Relaxed structures from a DFT study of these cases:
- interstitial F in Zr (P63/mmc)
- a neutral Zr vacancy in Zr (P63/mmc)
- F trapped at a vacancy in Zr (P63/mmc)
- F migration by the interstitial mechanism in Zr (P63/mmc)

They can include metastable forms, forms that only their symmetry keeps from distorting, and reference structures, such as a clean host or a free molecule. Many lattices were held, and may come from another functional. Learned potentials proposed many of the starting structures, and made any amorphous part.

A supercell (1 F and 96 Zr atoms), relaxed in r2SCAN:
97
Lattice="12.9792 0 0 -6.4896 11.2403 0 0 0 15.4665" pbc="T T T"
Zr 3.247 1.936 1.234
Zr -4.923 10.274 1.234
Zr -1.569 10.271 1.232
Zr -0.008 1.879 1.285
Zr 6.497 1.878 1.284
Zr 9.733 1.874 1.287
Zr -1.623 4.685 1.287
Zr 1.628 4.691 1.271
Zr 4.861 4.693 1.274
Zr 8.108 4.686 1.288
Zr -3.247 7.486 1.284
Zr 0.009 7.493 1.274
Zr 3.242 7.495 1.286
Zr 6.478 7.496 1.275
Zr 1.625 10.295 1.273
Zr 4.861 10.296 1.272
F 3.245 0 2.578
Zr 8.118 0.945 3.884
Zr 11.354 0.946 3.883
Zr 1.57 0.969 3.924
Zr 4.924 0.966 3.922
Zr -0.01 3.747 3.882
Zr 6.5 3.745 3.881
Zr 9.735 3.746 3.87
Zr 3.246 3.754 3.871
Zr -1.629 6.549 3.885
Zr 8.117 6.548 3.882
Zr 1.623 6.555 3.869
Zr 4.87 6.555 3.868
Zr -3.246 9.303 3.922
Zr 0.008 9.361 3.871
Zr 3.246 9.367 3.869
Zr 6.482 9.364 3.871
Zr 3.245 1.883 6.434
Zr 1.62 4.684 6.444
Zr 4.868 4.685 6.443
Zr -0.001 7.491 6.444
Zr 3.244 7.494 6.44
Zr 6.488 7.494 6.443
Zr -4.878 10.301 6.434
Zr -1.618 10.299 6.433
Zr 1.622 10.305 6.444
Zr 4.863 10.306 6.444
Zr -0.016 1.883 6.47
Zr 6.505 1.882 6.469
Zr 9.734 1.875 6.455
Zr -1.625 4.683 6.455
Zr 8.111 4.684 6.454
Zr -3.246 7.476 6.47
Zr 1.629 0.934 9.027
Zr 4.865 0.932 9.025
Zr 8.118 0.933 9.034
Zr 11.356 0.935 9.032
Zr 0.001 3.75 9.032
Zr 3.247 3.741 9.017
Zr 6.49 3.749 9.033
Zr 9.734 3.747 9.02
Zr -1.618 6.554 9.034
Zr 1.627 6.558 9.02
Zr 4.865 6.558 9.021
Zr 8.108 6.554 9.033
Zr -3.244 9.371 9.025
Zr -0.005 9.368 9.015
Zr 3.245 9.362 9.02
Zr 6.495 9.369 9.017
Zr 0.005 1.871 11.607
Zr 3.245 1.868 11.597
Zr 6.484 1.872 11.605
Zr 9.734 1.879 11.602
Zr -1.628 4.681 11.602
Zr 1.617 4.686 11.588
Zr 4.87 4.687 11.589
Zr 8.114 4.682 11.601
Zr -3.247 7.499 11.605
Zr -0.001 7.49 11.59
Zr 3.244 7.494 11.603
Zr 6.488 7.491 11.59
Zr -4.864 10.308 11.597
Zr -1.629 10.306 11.596
Zr 1.623 10.306 11.59
Zr 4.86 10.307 11.589
Zr 1.618 0.941 14.189
Zr 4.878 0.939 14.188
Zr 8.116 0.935 14.178
Zr 11.357 0.936 14.178
Zr 0 3.749 14.178
Zr 6.49 3.747 14.18
Zr 9.734 3.747 14.183
Zr 3.246 3.763 14.152
Zr -1.621 6.556 14.178
Zr 1.624 6.556 14.167
Zr 4.867 6.557 14.168
Zr 8.11 6.556 14.18
Zr -3.244 9.358 14.188
Zr 0.016 9.356 14.153
Zr 3.245 9.365 14.167
Zr 6.475 9.359 14.153

A supercell (1 F and 95 Zr atoms), relaxed in r2SCAN:
96
Lattice="12.9792 0 0 -6.4896 11.2403 0 0 0 15.4665" pbc="T T T"
F 1.58 2.782 0.005
Zr 3.268 1.87 1.347
Zr 6.491 1.87 1.312
Zr 9.761 1.927 1.288
Zr -1.673 4.684 1.31
Zr 1.633 4.699 1.345
Zr 4.847 4.674 1.302
Zr 8.111 4.675 1.295
Zr -3.245 7.494 1.294
Zr 0.009 7.482 1.313
Zr 3.242 7.497 1.31
Zr 6.476 7.497 1.294
Zr -4.893 10.255 1.311
Zr -1.626 10.313 1.313
Zr 1.657 10.324 1.294
Zr 4.929 10.305 1.287
Zr 1.641 0.924 3.826
Zr 11.378 0.946 3.815
Zr 0.007 3.765 3.829
Zr 4.888 0.933 3.898
Zr 8.145 0.946 3.868
Zr 3.235 3.737 3.884
Zr 6.495 3.753 3.872
Zr 9.748 3.751 3.893
Zr -1.614 6.563 3.875
Zr 1.633 6.566 3.896
Zr 4.875 6.551 3.872
Zr 8.117 6.559 3.863
Zr -3.231 9.367 3.877
Zr 0.024 9.375 3.865
Zr 3.273 9.383 3.867
Zr 6.499 9.372 3.891
Zr 0.003 1.877 6.343
Zr 9.757 1.863 6.446
Zr -1.598 4.685 6.449
Zr 4.859 4.679 6.445
Zr 8.112 4.689 6.445
Zr -3.25 7.49 6.448
Zr 6.491 7.492 6.446
Zr 1.619 10.304 6.443
Zr 4.868 10.331 6.444
Zr 3.233 1.864 6.459
Zr 6.502 1.879 6.454
Zr 1.61 4.678 6.459
Zr -0.001 7.509 6.46
Zr 3.254 7.503 6.454
Zr -4.858 10.322 6.451
Zr -1.609 10.295 6.46
Zr 4.863 0.936 9.038
Zr 8.116 0.928 9.024
Zr 11.384 0.95 9.017
Zr 1.602 0.95 9.024
Zr 0.002 3.721 9.023
Zr 3.243 3.741 9.035
Zr 6.495 3.744 9.016
Zr 9.727 3.751 9.016
Zr -1.615 6.563 9.023
Zr 1.621 6.551 9.036
Zr 4.865 6.559 9.017
Zr 8.11 6.555 9.026
Zr -3.235 9.369 9.022
Zr 0.01 9.371 9.033
Zr 3.241 9.372 9.024
Zr 6.488 9.355 9.016
Zr 3.229 1.849 11.631
Zr 6.488 1.875 11.61
Zr 9.734 1.866 11.59
Zr -1.625 4.684 11.589
Zr 1.596 4.684 11.628
Zr 4.87 4.684 11.584
Zr 8.105 4.686 11.598
Zr -3.256 7.489 11.6
Zr -0.004 7.506 11.611
Zr 3.241 7.494 11.612
Zr 6.485 7.489 11.598
Zr -4.873 10.303 11.591
Zr -1.614 10.294 11.612
Zr 1.616 10.303 11.619
Zr 4.858 10.31 11.593
Zr -0.004 1.875 11.686
Zr 3.269 3.757 14.138
Zr 1.592 0.863 14.197
Zr 4.86 0.93 14.189
Zr 8.111 0.944 14.19
Zr 11.321 0.914 14.176
Zr 9.725 3.747 14.155
Zr -0.075 3.757 14.193
Zr 6.472 3.755 14.168
Zr -1.633 6.547 14.173
Zr 1.614 6.544 14.19
Zr 4.866 6.531 14.167
Zr 8.102 6.551 14.182
Zr -3.257 9.362 14.171
Zr 0.002 9.362 14.201
Zr 3.254 9.357 14.191
Zr 6.484 9.355 14.158

A supercell (1 F and 95 Zr atoms), relaxed in r2SCAN:
96
Lattice="12.9792 0 0 -6.4896 11.2403 0 0 0 15.4665" pbc="T T T"
Zr 3.253 1.94 1.29
Zr 6.485 1.897 1.288
Zr 9.719 1.933 1.29
F -0.002 3.529 1.321
Zr 4.907 4.693 1.288
Zr 8.066 4.686 1.288
Zr -1.768 4.756 1.286
Zr 1.761 4.761 1.285
Zr -0.004 7.486 1.288
Zr -3.267 7.558 1.288
Zr 3.263 7.56 1.288
Zr 6.489 7.557 1.288
Zr -4.915 10.346 1.288
Zr -1.649 10.345 1.288
Zr 1.64 10.343 1.288
Zr 4.908 10.342 1.289
Zr 0.003 3.707 3.797
Zr -0.001 9.361 3.846
Zr 1.641 0.909 3.863
Zr 4.867 0.945 3.866
Zr 8.112 0.944 3.865
Zr 11.344 0.908 3.86
Zr 9.736 3.745 3.888
Zr 3.245 3.751 3.885
Zr 6.49 3.751 3.887
Zr -1.618 6.541 3.864
Zr 1.623 6.546 3.863
Zr 8.113 6.548 3.852
Zr 4.869 6.553 3.852
Zr -3.258 9.369 3.866
Zr 3.259 9.373 3.866
Zr 6.49 9.377 3.884
Zr -0.003 1.863 6.354
Zr 3.237 1.862 6.449
Zr 6.489 1.874 6.446
Zr 9.739 1.855 6.449
Zr -1.59 4.663 6.426
Zr 1.585 4.665 6.425
Zr 4.861 4.689 6.45
Zr -3.248 7.482 6.439
Zr -0.002 7.507 6.447
Zr 3.245 7.484 6.44
Zr 6.49 7.485 6.436
Zr -1.617 10.297 6.436
Zr 1.611 10.296 6.438
Zr 8.116 4.687 6.451
Zr -4.864 10.306 6.455
Zr 4.861 10.306 6.455
Zr 1.604 0.949 9.022
Zr 4.864 0.931 9.022
Zr 8.116 0.931 9.022
Zr 11.378 0.949 9.022
Zr 0.002 3.719 9.018
Zr 6.489 3.746 9.021
Zr 9.736 3.748 9.021
Zr 3.245 3.754 9.021
Zr -1.616 6.546 9.021
Zr 1.617 6.548 9.021
Zr 4.87 6.562 9.021
Zr 8.111 6.56 9.022
Zr -3.231 9.363 9.021
Zr -0.001 9.37 9.021
Zr 3.232 9.366 9.021
Zr 6.49 9.354 9.022
Zr 3.236 1.863 11.595
Zr 6.489 1.875 11.598
Zr 9.74 1.856 11.597
Zr -1.592 4.665 11.611
Zr 1.588 4.667 11.614
Zr 4.862 4.689 11.592
Zr 8.116 4.688 11.592
Zr -3.248 7.484 11.602
Zr -0.002 7.507 11.596
Zr 3.246 7.486 11.601
Zr 6.49 7.486 11.607
Zr -4.864 10.309 11.588
Zr -1.616 10.297 11.606
Zr 1.611 10.296 11.605
Zr 4.861 10.308 11.589
Zr -0.002 1.864 11.688
Zr 1.639 0.914 14.184
Zr 4.866 0.945 14.178
Zr 8.112 0.945 14.179
Zr 11.345 0.912 14.188
Zr 0.001 3.72 14.217
Zr 9.735 3.747 14.156
Zr 3.246 3.751 14.157
Zr 6.49 3.752 14.156
Zr -1.621 6.545 14.177
Zr 8.113 6.549 14.192
Zr 1.624 6.551 14.177
Zr 4.868 6.554 14.191
Zr -3.259 9.371 14.177
Zr -0.001 9.363 14.196
Zr 3.26 9.375 14.177
Zr 6.49 9.38 14.159
